Simulation summary

| crystal | space group | method | result | expt. |
|---|---|---|---|---|
| Fe5O8 | C2/m | r2SCAN meta-GGA | energy gain of the most stable spin configuration, collinear or otherwise, over ferromagnetic alignment 394 meV per magnetic atom | - |
| cesium gold selenide (Cs₃AuSe₂) | R-3c, no. 167 | GGA-PBE | net magnetization 0.00 μ_B/atom | - |
| rubidium thallium sulfide (RbTlS₂) | I-4m2, no. 119 | HSE06 hybrid DFT | calculated smallest valence-to-conduction band separation at the same k-point 1.77 eV | - |
| rubidium lithium molybdenum chloride (Rb₂LiMoCl₆) | R3, no. 146 | r2SCAN meta-GGA | volume 26.2 Å3/atom | - |
| lanthanum lutetium scandium oxide (La₂LuScO₆) | P2₁/c, no. 14 | HSE06 hybrid DFT | volume 14.0 Å3/atom | - |
| copper niobium rhenium sulfide (CuNbRe₂S₄) | P-1, no. 2 | GGA-PBE | D_calc 7.79 g/cm³; energy above the lowest-energy combination of other phases 81 meV atom⁻¹; cohesive energy 5.36 eV atom⁻¹ | - |
| cesium tantalum sulfide (CsTaS₃) | Cmc2₁, no. 36 | HSE06 hybrid DFT | calculated band gap 1.27 eV | - |
| rock-salt HfN | - | r2SCAN meta-GGA | modulus of rigidity 164.3 GPa; Young's modulus (Y) 413 GPa | shear modulus = 174 GPa (rock salt), Young's modulus = 498 GPa (rock salt, orientation average from single-crystal elastic constants) |
| SmRhPb | P-62m | r2SCAN meta-GGA | enthalpy of formation -0.76 eV atom⁻¹ | - |
| Li₂Mg(CO₃)₂ | P-1, no. 2 | PBE0 | enthalpy of formation -2.03 eV atom⁻¹ | - |
| rhenium fluoride (ReF₄) | P4₂/mnm, no. 136 | r2SCAN+rVV10 | D_calc 6.75 g/cm³; energy above the lowest-energy combination of other phases 118 meV atom⁻¹; cohesive energy 4.47 eV atom⁻¹ | ReF4 (phase not stated): density = 7.49 g/cm³ |
| barium nickel oxide (BaNi₂O₆) | P-31m, no. 162 | r2SCAN+U | net magnetization 0.22 μ_B/atom | - |
| Na₄EuSi₂S₆ | C2/m, no. 12 | GGA-PBE | highest magnetic moment on any atom 6.80 Bohr magnetons; magnetisation μ_0M 0.28 T; energy by which FM order is favored over the best competing order 0.0 meV per magnetic atom | - |
| strontium lutetium oxide (SrLu₂O₄) | Fd-3m, no. 227 | r2SCAN meta-GGA | enthalpy of formation -3.59 eV atom⁻¹ | - |
| BeSiO₃ | Cmme, no. 67 | r2SCAN meta-GGA | D_calc 2.46 g/cm³; cohesive energy 6.34 eV atom⁻¹ | - |
| RbYTeS | P-3m1, no. 164 | HSE06 hybrid DFT | calculated band gap 1.53 eV | - |
| radium niobium molybdenum oxide (Ra₂NbMoO₆) | Fm-3m, no. 225 | r2SCAN meta-GGA | volume 14.2 Å3/atom | - |
| Re₃S₃I₂Cl | P-1, no. 2 | GGA-PBE | net magnetization 0.00 μ_B/atom | - |
| Ba₂AlSbO₆ | Fm-3m, no. 225 | r2SCANh | calculated smallest valence-to-conduction band separation at the same k-point 3.33 eV; D_calc 6.87 g/cm³; energy above the lowest-energy combination of other phases 12 meV atom⁻¹ | - |
| Cr₃O₂F₄ | P4₁2₁2, no. 92 | r2SCAN+rVV10 | highest magnetic moment on any atom 2.68 Bohr magnetons; magnetisation μ_0M 1.18 T; modulus of the electron spin polarization P(E_F) 100 %; energy by which FM order is favored over the best competing order 23 meV per magnetic atom | - |
| Fe3Ir2 | P-3m1 | r2SCAN meta-GGA | highest magnetic moment on any atom 3.05 Bohr magnetons; magnetisation μ_0M 0.51 T; modulus of the electron spin polarization P(E_F) 36 %; energy by which FM order is favored over the best competing order -73 meV per magnetic atom | - |
| rubidium sodium lutetium chloride (Rb₂NaLuCl₆) | I4/m, no. 87 | GGA-PBE | volume 30.3 Å3/atom | - |
| rubidium strontium chloride (RbSrCl₃) | R-3, no. 148 | G₀W₀@r2SCAN | minimum direct G0W0 band gap (r2SCAN starting point) 8.55 eV; direct QP gap minus fundamental QP gap (G_0W_0 from r2SCAN) 0.00 eV | - |
| rubidium thallium magnesium fluoride (RbTlMg₂F₆) | Fm-3m, no. 225 | r2SCAN0 | volume 13.3 Å3/atom | - |
| Pa-Os compound PaOs | Cmcm, no. 63 | r2SCAN meta-GGA | energy above the lowest-energy combination of other phases -181 meV atom⁻¹; N(E_F) 0.67 per eV per atom | - |
| beryllium nickel sulfide (BeNiS₂) | P4₂/mmc, no. 131 | r2SCAN+rVV10 | volume 14.9 Å3/atom | - |
| lithium strontium aluminum fluoride (LiSrAlF₆) | P6₃22, no. 182 | r2SCAN meta-GGA | volume 12.7 Å3/atom | - |
| He₂CoFeF₆ | P2/m, no. 10 | r2SCAN+U fit to orders | spin-wave bandwidth from exchange constants fitted to magnetic orderings 106 meV; Curie-Weiss temperature from energy mapping -819 K; spin-wave velocity v_sw from exchange constants fitted to different magnetic orders 30.2 km/s; mean-field Néel temperature T_N from energy mapping 784 K | - |
| rubidium arsenide (Rb₃As₇) | R3m, no. 160 | r2SCAN+rVV10 | net magnetization 0.00 μ_B/atom | - |
| Ag₄Zr₂Si₃O₁₂ | R-3c, no. 167 | r2SCAN meta-GGA | net magnetization 0.00 μ_B/atom | - |
| Na-Rh-Pt-Zn compound NaRhPtZn₃ | P6/mmm, no. 191 | r2SCAN meta-GGA | modulus of rigidity 38 GPa; Young's modulus (Y) 101 GPa | - |
| V₃NF₅ | Pmn2₁, no. 31 | r2SCAN meta-GGA | maximum altermagnetic spin splitting 0.14 eV; average altermagnetic (AM) splitting of opposite-spin bands 0.035 eV; energy of the lowest non-altermagnetic order relative to the lowest altermagnetic order 1.6 meV per magnetic atom | - |